First-principles data

Q: What does HISS give for Re_{Al} in sapphire (aluminium oxide) (net spin 3 μB at charge +1 and 2 μB at charge 0)?
A: The configuration coordinate displacement ΔQ for the +1/0 transition is 0.98 amu^½ Å and the maximum atomic displacement between charge states +1 and 0 is 0.08 Å.

Q: What does HSE06 hybrid DFT give for interstitial H near the interfaces of the ZrO2/SiO2/Si(001) structure (2.7 Å into the amorphous SiO2 from interface 3, the second interface of SiO2 with ZrO2, bonded to 1 O at charge +1, bonded to 1 Si at charge -1) (remark: one site in one model; this method missed its lab check; includes rebonding)?
A: The configuration coordinate displacement ΔQ for the +1/-1 transition is 10.8 amu^½ Å.

Task: estimate the HSE06 hybrid DFT result for interstitial H near the interface of pseudomorphic Si on Si0.75Ge0.25(001) (4.1 Å into the Si0.75Ge0.25 from interface 1, bonded to 2 Si at charge +1, bonded to 1 Si at charge -1) (remark: one site in one model; this method missed its lab check; includes rebonding).
Answer: configuration coordinate displacement ΔQ for the +1/-1 transition 6.1 amu^½ Å

Task: estimate the r2SCAN meta-GGA result for Cu_{Cd} in zincblende cadmium(II) telluride (space group #216) (net spin 1 μB at charge 0 and 0 μB at charge -1).
Answer: configuration coordinate displacement ΔQ for the 0/-1 transition 2.30 amu^½ Å and maximum atomic displacement between charge states 0 and -1 0.06 Å

Task: estimate the DD-r2SCAN result for Tc on Al's site in wurtzite AlN (space group P63mc) (net spin 1 μB at charge +1 and 0 μB at charge 0).
Answer: configuration coordinate displacement ΔQ for the +1/0 transition 1.31 amu^½ Å and maximum atomic displacement between charge states +1 and 0 0.11 Å

Q: What does r2SCAN meta-GGA give for Ag_{Sn} in rutile stannic oxide (space group #136) (net spin 0 μB at charge +1 and 1 μB at charge 0)?
A: The configuration coordinate displacement ΔQ for the +1/0 transition is 1.41 amu^½ Å and the maximum atomic displacement between charge states +1 and 0 is 0.14 Å.

Q: What does r2SCAN meta-GGA give for Co on Al's site in rhombohedral LaAlO3 (space group R-3c) (net spin 3 μB at charge -1 and 2 μB at charge -2)?
A: The configuration coordinate displacement ΔQ for the -1/-2 transition is 1.97 amu^½ Å and the maximum atomic displacement between charge states -1 and -2 is 0.07 Å.

Q: What does HSE06 hybrid DFT give for an As vacancy near where Al2O3 meets the cation-terminated (001) face of In0.5Ga0.5As (2.0 Å into the In0.5Ga0.5As from interface 1, the upper cation-terminated (001) face of In0.5Ga0.5As against Al2O3, at a site bonded to 2 Ga + 2 In) (remark: one site in one model; one charge is only metastable; includes a wider rearrangement of the stack; this method missed its lab check; includes rebonding)?
A: The configuration coordinate displacement ΔQ for the +3/+1 transition is 56.5 amu^½ Å.

Q: What does HSE06 hybrid DFT give for In on Hf's site near the interface of amorphous HfO2 on amorphous In3GaZn2O8 (1.2 Å into the amorphous HfO2 from interface 2, at a site bonded to 6 O) (remark: one site in one model; a metastable level; involves a charge at which the stack's own anions bond to each other; this method missed its lab check; includes rebonding)?
A: The configuration coordinate displacement ΔQ for the +1/0 transition is 5.2 amu^½ Å.

Q: What does HISS give for the Si_{Hf}-v_{O} associate in monoclinic hafnium dioxide (on the O site with 3 Hf neighbours at a mean 2.08 Å, net spin 0 μB at charge -2 and 1 μB at charge -3, in a metastable form at charge -2) (remark: it has rearranged away from the named sites; one charge is never the lowest (negative U))?
A: The configuration coordinate displacement ΔQ for the -2/-3 transition is 4.59 amu^½ Å and the maximum atomic displacement between charge states -2 and -3 is 0.50 Å.

Task: estimate the r2SCAN meta-GGA result for Hf on Si's site next to interstitial F in α-quartz SiO2 (space group P3221) (net spin 0 μB at charge +1 and 1 μB at charge 0, in a metastable form at charge 0) (remark: it has rearranged away from the named sites; the same atoms are lower as another defect; one charge would lose its carrier to a band).
Answer: configuration coordinate displacement ΔQ for the +1/0 transition 19.42 amu^½ Å and maximum atomic displacement between charge states +1 and 0 1.36 Å

Task: estimate the HSE06 hybrid DFT result for the Mg_{Ga}-v_{Ga} associate in wurtzite gallium(III) nitride (space group #186) (net spin 2 μB at charge 0 and 3 μB at charge -1, in a metastable form at charge 0) (remark: may be a broken-symmetry spin state; the spin is unsure).
Answer: configuration coordinate displacement ΔQ for the 0/-1 transition 1.74 amu^½ Å and maximum atomic displacement between charge states 0 and -1 0.17 Å